Simulation summary

crystal & method & equilibrium interface separation d$_{eq}$ [angstrom] \\
\hline
Ru(0001) on CaF2(110) (fluorite structure) & r2SCAN+rVV10 & 2.32 \\